Cd₇Cu in Cmmm, orthorhombic by PBEsol -> density 8.912 g/cm³, mean nearest-neighbour (NN) spacing 2.790 Å, unit-cell parameter a 7.685 Å, b-axis lattice constant 14.29 Å, lattice parameter c 2.886 Å, average nearest-neighbor distance at the 12-coordinate Cd site 3.079 Å
CuIn₂V in P4/mmm, tetragonal by PBEsol -> density 8.659 g/cm³, mean nearest-neighbour (NN) spacing 2.819 Å, unit-cell parameter a 4.170 Å, lattice parameter c 3.795 Å, average nearest-neighbor distance at the 12-coordinate In site 2.862 Å
AgAuCl4 in C2/m by r2SCAN+D3(BJ) -> density 4.838 g/cm³, mean nearest-neighbour (NN) spacing 2.356 Å, unit-cell parameter a 7.421 Å, lattice parameter c 7.415 Å, β angle of the conventional unit cell 119.6 degrees, average nearest-neighbor distance at the 2-coordinate Cl site 2.474 Å
Sc₃Si₄Zn₂ in C2/m, monoclinic by r2SCAN -> density 4.162 g/cm³, mean nearest-neighbour (NN) spacing 2.509 Å, unit-cell parameter a 10.30 Å, b-axis lattice constant 3.924 Å, lattice parameter c 7.974 Å, β angle of the conventional unit cell 110.6 degrees
Ca₂O₆SeZn in R-3, rhombohedral by PBEsol -> density 4.864 g/cm³, mean nearest-neighbour (NN) spacing 1.943 Å, unit-cell parameter a 5.435 Å, lattice parameter c 12.83 Å, average nearest-neighbor distance at the 6-coordinate Se site 1.818 Å
RbHg4P3 in R-3m by r2SCAN -> density 7.752 g/cm³, mean nearest-neighbour (NN) spacing 2.716 Å, unit-cell parameter a 4.371 Å, lattice parameter c 38.10 Å, average Hg-site bond length (first coordination sphere) 2.654 Å
Ga₄Ge₃Sr in P4/mmm, tetragonal by r2SCAN -> density 5.590 g/cm³, mean nearest-neighbour (NN) spacing 2.746 Å, unit-cell parameter a 4.170 Å, lattice parameter c 9.986 Å, average nearest-neighbor distance at the 4-coordinate Ga site 2.685 Å
BaNbS₃ in Pm-3m, cubic, (001)-plane biaxial strain: +0.5% by r2SCAN -> density 4.644 g/cm³, mean nearest-neighbour (NN) spacing 2.642 Å, minimum first-shell distance around S 2.429 Å, maximum distance from S to its first-shell neighbors 2.451 Å, out-of-plane strain normal to (001) -0.389 %
Ca₂MgO₆S in Fm-3m, cubic by PBEsol -> density 3.926 g/cm³, mean nearest-neighbour (NN) spacing 1.885 Å, unit-cell parameter a 7.327 Å, average nearest-neighbor distance at the 12-coordinate Ca site 2.596 Å
Cd₃S₃Se₄Sn₄ in R3m, rhombohedral by r2SCAN -> density 5.984 g/cm³, mean nearest-neighbour (NN) spacing 2.859 Å, unit-cell parameter a 4.098 Å, lattice parameter c 70.06 Å, average nearest-neighbor distance at the 6-coordinate Sn site 2.960 Å
BeCdSnPbP4 in I-4 by HSE06 -> density 5.165 g/cm³, mean nearest-neighbour (NN) spacing 2.336 Å, unit-cell parameter a 5.676 Å, lattice parameter c 11.40 Å, average nearest-neighbor distance at the 4-coordinate Pb site 2.622 Å
NiZn₃ in I4/mmm, tetragonal by r2SCAN -> density 8.387 g/cm³, mean nearest-neighbour (NN) spacing 2.554 Å, unit-cell parameter a 3.611 Å, lattice parameter c 7.738 Å, average nearest-neighbor distance at the 12-coordinate Zn site 2.615 Å
AgLi₈ in I4/mmm, tetragonal by r2SCAN -> density 1.649 g/cm³, mean nearest-neighbour (NN) spacing 2.816 Å, unit-cell parameter a 8.793 Å, lattice parameter c 4.256 Å, average nearest-neighbor distance at the 12-coordinate Li site 2.969 Å
AsMnNa in P4/nmm, tetragonal by rev-vdW-DF2 (remark: not the ground state) -> density 4.781 g/cm³, mean nearest-neighbour (NN) spacing 2.584 Å, unit-cell parameter a 3.826 Å, lattice parameter c 7.253 Å, average nearest-neighbor distance at the 12-coordinate Na site 3.166 Å; vs experimental value: AsMnNa (Cu2Sb type, P4/nmm): density = 4.09 g/cm³ (measured density)
Co₄MnPd in P3m1, trigonal by PBEsol (remark: doubtful) -> density 9.892 g/cm³, mean nearest-neighbour (NN) spacing 2.415 Å, unit-cell parameter a 2.526 Å, lattice parameter c 12.06 Å, average nearest-neighbor distance at the 12-coordinate Mn site 2.511 Å
La2BiAs in P4/mmm by r2SCAN -> density 6.984 g/cm³, mean nearest-neighbour (NN) spacing 3.219 Å, unit-cell parameter a 4.553 Å, lattice parameter c 6.444 Å, average nearest-neighbor distance at the 6-coordinate Bi site 3.220 Å
BrCN in I4mm, tetragonal by HSE06+D3 -> density 2.112 g/cm³, mean nearest-neighbour (NN) spacing 1.364 Å, unit-cell parameter a 5.398 Å, lattice parameter c 5.715 Å, average Br-site bond length (first coordination sphere) 1.778 Å; vs experimental value: BrCN (Pmmn): density = 2.005 g/cm³
ZrS2 in P63/mmc by r2SCAN+D3(BJ) -> density 3.804 g/cm³, mean nearest-neighbour (NN) spacing 2.582 Å, unit-cell parameter a 3.562 Å, lattice parameter c 12.34 Å, average nearest-neighbor distance at the 6-coordinate Zr site 2.582 Å; vs experimental value: ZrS2 (P-3m1): density = 3.82 g/cm³ (pycnometry)
Al₂BaF₁₀Sr in Imm2, orthorhombic by r2SCAN -> density 3.735 g/cm³, mean nearest-neighbour (NN) spacing 1.904 Å, unit-cell parameter a 5.194 Å, b-axis lattice constant 11.00 Å, lattice parameter c 7.298 Å, average nearest-neighbor distance at the 4-coordinate Al site 1.674 Å
Au₅BaMg₅Sr in Pmmm, orthorhombic by r2SCAN -> density 7.998 g/cm³, mean nearest-neighbour (NN) spacing 2.887 Å, unit-cell parameter a 4.468 Å, b-axis lattice constant 5.994 Å, lattice parameter c 10.32 Å, average Au-site bond length (first coordination sphere) 2.847 Å
Fe4Ni3Mn in Pmmm by PBEsol (remark: doubtful) -> density 8.797 g/cm³, mean nearest-neighbour (NN) spacing 2.452 Å, unit-cell parameter a 3.477 Å, b-axis lattice constant 3.557 Å, lattice parameter c 6.935 Å, average nearest-neighbor distance at the 12-coordinate Ni site 2.477 Å
CoPd4 in I4/m, spins alternating (110) planes by PBEsol -> density 11.59 g/cm³, mean nearest-neighbour (NN) spacing 2.673 Å
Ba₂CuPtSb₂ in P-6m2, hexagonal by PBEsol -> density 7.532 g/cm³, mean nearest-neighbour (NN) spacing 2.921 Å, unit-cell parameter a 4.527 Å, lattice parameter c 9.649 Å, average nearest-neighbor distance at the 3-coordinate Cu site 2.614 Å
TaRhGa in Pnma by PBEsol -> density 12.86 g/cm³, mean nearest-neighbour (NN) spacing 2.548 Å, unit-cell parameter a 6.229 Å, b-axis lattice constant 3.929 Å, lattice parameter c 7.460 Å, average nearest-neighbor distance at the 16-coordinate Ta site 3.029 Å
NbW6Al in R-3m by r2SCAN -> density 15.89 g/cm³, mean nearest-neighbour (NN) spacing 2.724 Å, unit-cell parameter a 4.487 Å, lattice parameter c 21.99 Å, average nearest-neighbor distance at the 8-coordinate Nb site 2.735 Å
Ba₄Bi₂Se in I4/mmm, tetragonal by HSE06 -> density 5.265 g/cm³, mean nearest-neighbour (NN) spacing 3.226 Å, unit-cell parameter a 5.980 Å, lattice parameter c 18.45 Å, average nearest-neighbor distance at the 5-coordinate Se site 3.059 Å
Ag₃OPSe₃ in Cm, monoclinic by r2SCAN -> density 5.538 g/cm³, mean nearest-neighbour (NN) spacing 2.147 Å, unit-cell parameter a 8.944 Å, b-axis lattice constant 7.903 Å, lattice parameter c 6.816 Å, β angle of the conventional unit cell 130.9 degrees
FeRhO4 in I41md by PBEsol -> density 6.535 g/cm³, mean nearest-neighbour (NN) spacing 1.861 Å, unit-cell parameter a 6.189 Å, lattice parameter c 5.911 Å, average nearest-neighbor distance at the 6-coordinate Rh site 1.938 Å
CrPPt₅ in P4/mmm, tetragonal, (110)-layered antiferromagnetic order by PBEsol -> density 16.92 g/cm³, mean nearest-neighbour (NN) spacing 2.521 Å
TaCo2 in Fd-3m, -1.5% biaxial strain in the (001) plane by PBEsol -> density 13.76 g/cm³, mean nearest-neighbour (NN) spacing 2.449 Å, minimum first-shell distance around Co 2.313 Å, maximum distance from Co to its first-shell neighbors 2.348 Å, out-of-plane strain normal to (001) 1.413 %; vs experimental value: unstrained TaCo2 (α, MgZn2 type, P63/mmc): density = 12.73 g/cm³ (X-ray density, X-ray diffraction)
Hf2TiO in Cc by r2SCAN -> density 10.92 g/cm³, mean nearest-neighbour (NN) spacing 2.169 Å, unit-cell parameter a 9.528 Å, b-axis lattice constant 5.373 Å, lattice parameter c 5.911 Å, β angle of the conventional unit cell 122.2 degrees
FeGa₂ in P4/mmm, tetragonal by r2SCAN (remark: not the ground state; doubtful) -> density 7.356 g/cm³, mean nearest-neighbour (NN) spacing 2.432 Å, unit-cell parameter a 4.076 Å, lattice parameter c 2.653 Å, average nearest-neighbor distance at the 10-coordinate Fe site 2.476 Å